Compound	System	Functional	Remark	Result
Cl on O's site in amorphous InGaZnO4 (cooled at 3 K/ps)	at an O site originally bonded to Zn at 1.98 Å, In at 2.15 Å, In at 2.17 Å, In at 2.19 Å	r²SCAN	a learned potential made the glass; not checked against measurements; one site in one model	ΔE_rxn of O vacancy filling (½Cl₂ reference, charge 0 → +1, E_F = E_C, negative when favored) -2.36 eV; ΔE_rxn of O vacancy filling (½Cl₂ reference, charge +2 → +1, E_F = E_C, negative when favored) -1.29 eV
substitutional Cl at the O site in a-InGaZnO with In:Ga:Zn = 4:1:1	host O site with Ga/Zn/In/In neighbours originally at 2.00/2.07/2.27/2.30 Å	HSE06 (relaxed in HSE06)	a learned potential made the glass; not checked against measurements; one site in one model; includes a lasting rearrangement of the glass	ΔE_rxn of O vacancy filling (½Cl₂ reference, charge +2 → +1, E_F = E_C, negative when favored) -0.94 eV
substitutional F at the O site in a-InGaZnO with In:Ga:Zn = 2:1:1	where the host O atom was bonded to Ga at 1.86 and 1.88 Å, to Zn at 2.10 Å and to In at 2.14 Å	DD-PBE0	a learned potential made the glass; not checked against measurements; one site in one model	ΔE_rxn of O vacancy filling (½F₂ reference, charge 0 → +1, E_F = E_C, negative when favored) -3.86 eV; ΔE_rxn of O vacancy filling (½F₂ reference, charge +2 → +1, E_F = E_C, negative when favored) -4.78 eV
substitutional N at the O site in a-InGaZnO with In:Ga:Zn = 2:1:2	mean across sites	DD-PBE0	a learned potential made the glass; not checked against measurements, and a related check on crystals missed	ΔE_rxn of O vacancy filling (½N₂ reference, charge 0 → -1, E_F = E_C, negative when favored) 0.02 eV; ΔE_rxn of O vacancy filling (½N₂ reference, charge +2 → -1, E_F = E_C, negative when favored) -0.53 eV
nitrogen substituting for oxygen in amorphous indium zinc oxide with In:Zn = 2:1	O site originally coordinated by three In atoms at 2.04, 2.05 and 2.11 Å	r²SCAN	a learned potential made the glass; not checked against measurements, and a related check on crystals missed; one site in one model	ΔE_rxn of O vacancy filling (½N₂ reference, charge 0 → -1, E_F = E_C, negative when favored) 1.84 eV; ΔE_rxn of O vacancy filling (½N₂ reference, charge +2 → -1, E_F = E_C, negative when favored) 2.39 eV
substitutional F at the O site in a-InGaZnO with In:Ga:Zn = 5:1:6	at an O position whose bonds to Zn were 1.91, 1.93, 1.94 and 1.98 Å long before the defect was created	HSE06 (relaxed in HSE06)	a learned potential made the glass; not checked against measurements; one site in one model	ΔE_rxn of O vacancy filling (½F₂ reference, charge 0 → +1, E_F = E_C, negative when favored) -4.34 eV; ΔE_rxn of O vacancy filling (½F₂ reference, charge +2 → +1, E_F = E_C, negative when favored) -4.58 eV
substitutional F at the O site in a-InGaZnO with In:Ga:Zn = 5:1:3	original O-site coordination: 1 Zn + 3 In at 2.06, 2.09, 2.12 and 2.46 Å, respectively	r²SCAN	a learned potential made the glass; not checked against measurements; one site in one model	ΔE_rxn of O vacancy filling (½F₂ reference, charge 0 → +1, E_F = E_C, negative when favored) -4.90 eV
Cl on O's site in amorphous In-Ga-Zn oxide (In:Ga:Zn = 1:3:2)	at an O site originally bonded to Ga at 1.85 Å, In at 2.09 Å, In at 2.09 Å	HISS	a learned potential made the glass; not checked against measurements; one site in one model	ΔE_rxn of O vacancy filling (½Cl₂ reference, charge 0 → +1, E_F = E_C, negative when favored) -0.82 eV; ΔE_rxn of O vacancy filling (½Cl₂ reference, charge +2 → +1, E_F = E_C, negative when favored) -1.55 eV
N on O's site in amorphous In-Ga-Zn oxide (In:Ga:Zn = 1:1:4)	at an O site originally bonded to Zn at 1.91 Å, Zn at 1.95 Å, Zn at 1.96 Å, In at 2.18 Å	HSE06	a learned potential made the glass; not checked against measurements, and a related check on crystals missed; one site in one model	ΔE_rxn of O vacancy filling (½N₂ reference, charge 0 → -1, E_F = E_C, negative when favored) 0.87 eV; ΔE_rxn of O vacancy filling (½N₂ reference, charge +2 → -1, E_F = E_C, negative when favored) 0.57 eV
substitutional Cl at the O site in a-InGaZnO with In:Ga:Zn = 1:4:1	parent site O, CN = 3: Ga (1.91 Å), Zn (1.92 Å), In (2.44 Å)	HSE06 (relaxed in HSE06)	a learned potential made the glass; not checked against measurements; one site in one model	ΔE_rxn of O vacancy filling (½Cl₂ reference, charge 0 → +1, E_F = E_C, negative when favored) -2.30 eV; ΔE_rxn of O vacancy filling (½Cl₂ reference, charge +2 → +1, E_F = E_C, negative when favored) -2.14 eV
substitutional F at the O site in a-InGaZnO with In:Ga:Zn = 2:3:1	at an O position whose bonds measured 1.84 and 1.87 Å to Ga and 2.07 Å to In before the defect was introduced	HISS	a learned potential made the glass; not checked against measurements; one site in one model	ΔE_rxn of O vacancy filling (½F₂ reference, charge 0 → +1, E_F = E_C, negative when favored) -3.56 eV; ΔE_rxn of O vacancy filling (½F₂ reference, charge +2 → +1, E_F = E_C, negative when favored) -6.08 eV
fluorine substituting for oxygen in amorphous gallium zinc oxide with Ga:Zn = 1:2	original O-site coordination: 1 Ga + 3 Zn at 1.89, 1.96, 2.01 and 2.02 Å, respectively	HSE06	a learned potential made the glass; not checked against measurements; one site in one model	ΔE_rxn of O vacancy filling (½F₂ reference, charge 0 → +1, E_F = E_C, negative when favored) -4.27 eV; ΔE_rxn of O vacancy filling (½F₂ reference, charge +2 → +1, E_F = E_C, negative when favored) -4.81 eV
substitutional Cl at the O site in a-InGaZnO with In:Ga:Zn = 1:1:2	O site, d(O–Zn) = 1.97, 2.07 Å and d(O–In) = 2.13, 2.29 Å in the pristine structure	DD-PBE0	a learned potential made the glass; not checked against measurements; one site in one model	ΔE_rxn of O vacancy filling (½Cl₂ reference, charge 0 → +1, E_F = E_C, negative when favored) -1.40 eV; ΔE_rxn of O vacancy filling (½Cl₂ reference, charge +2 → +1, E_F = E_C, negative when favored) -3.12 eV
fluorine substituting for oxygen in amorphous indium gallium oxide with In:Ga = 1:2	O site originally coordinated by three Ga atoms at 1.86, 1.87 and 2.06 Å	r²SCAN	a learned potential made the glass; not checked against measurements; one site in one model	ΔE_rxn of O vacancy filling (½F₂ reference, charge 0 → +1, E_F = E_C, negative when favored) -5.01 eV; ΔE_rxn of O vacancy filling (½F₂ reference, charge +2 → +1, E_F = E_C, negative when favored) -4.34 eV
chlorine substituting for oxygen in amorphous indium gallium oxide with In:Ga = 2:1	mean across sites	HSE06 (relaxed in HSE06)	a learned potential made the glass; not checked against measurements; only 4 of 8 sites gave a value; the sites that gave a value needn't be typical	ΔE_rxn of O vacancy filling (½Cl₂ reference, charge 0 → +1, E_F = E_C, negative when favored) -1.76 eV
fluorine substituting for oxygen in amorphous gallium zinc oxide with Ga:Zn = 2:1	O site originally coordinated by three Ga atoms at 1.87, 1.90 and 1.94 Å	HSE06	a learned potential made the glass; not checked against measurements; one site in one model	ΔE_rxn of O vacancy filling (½F₂ reference, charge 0 → +1, E_F = E_C, negative when favored) -3.42 eV; ΔE_rxn of O vacancy filling (½F₂ reference, charge +2 → +1, E_F = E_C, negative when favored) -4.74 eV